Calculated properties

Within r²SCAN+rVV10, Tl3NaS2 [Pmc2_1, orthorhombic] is found to have a calculated bandgap energy of 0.88 eV.